Calculated properties

orthorhombic CdHgTe2 [Pmn21] was studied in PBEsol (remark: without LO-TO splitting), where its maximum zone-center phonon frequency (no LO-TO splitting) equals 149 1/cm.
tetragonal YSc2Au3 [P4/mmm] was studied in PBEsol, where its bulk modulus K equals 109 GPa.
Within rev-vdW-DF2, monoclinic CaGeTeSe [P2/m] is found to have a mh* (harmonic average over directions) of 0.441 m_0.
Within HISS, OsGe [P213] (remark: without LO-TO splitting) is found to have a maximum zone-center phonon frequency (no LO-TO splitting) of 327 1/cm.
tetragonal RbNaCdSnS4 [I-4] was studied in HSE06 (remark: without LO-TO splitting), where its maximum zone-center phonon frequency (no LO-TO splitting) equals 358 1/cm.
Within PBEsol, monoclinic SrAs3 [C2/m] (using the SrP3 cell parameters) (remark: without LO-TO splitting) is found to have a maximum zone-center phonon frequency (no LO-TO splitting) of 275 1/cm.
Within SCAN+rVV10, tetragonal LaVO4 [P4/nbm] (1.5 GPa) is found to have a relative enthalpy ΔH vs. the I41/amd polymorph of 35.32 meV per atom.
Within r2SCAN, cubic Sr3MgGe2 [Pn-3m] is found to have a formation energy per atom of -0.46 eV per atom.
rhombohedral CaBi2SnO6 [R3] was studied in HSE06, where its theoretical energy band gap equals 4.19 eV.
rhombohedral SrCaPt3Zn [R3m] (10 GPa) was studied in PBEsol, where its average volume per atom equals 17.4 Å³ per atom.
hexagonal MgSn5 [P-62m] was studied in PBEsol (remark: doubtful: the k-mesh, or the interpolation on it, may be too coarse), where its minimum first-shell distance around Sn equals 3.211 Å.
Within r2SCAN+rVV10, cubic HfPdAgGa [F-43m] is found to have a theoretical energy band gap of 0.00 eV.